DFT results

According to r2SCAN+rVV10, a surface Mo atom (bonded to O and 10 Mo, and to C of the adsorbate; 1.2 Å below the adsorbate-free surface's top heavy atom) beside intact adsorbed 3-hexyne on O-covered Mo(110) (0.50 ML, threefold sites, 2×1) (surface concentration Γ = 0.89 nm⁻²) (remark: a bond of the surface opens) has a bond length Mo-O of 2.04 Å, a shortest bond length Mo-Mo of 2.58 Å, a longest bond length Mo-Mo of 3.18 Å and a bond length Mo-C (to the adsorbate) of 2.18 Å.